Task: estimate the HISS result for a W substitutional on Hf (W_Hf) in baddeleyite-type HfO2 (net magnetization 2 μB (q = -2), 1 μB (q = -3), metastable geometry for q = -2) (remark: one charge is never the lowest (negative U); the same atoms are lower as another defect; one vibration describes it poorly; the host also self-traps holes; such values missed their lab check).
Answer: emission width at 0 K (hole capture at charge -3) 0.45 eV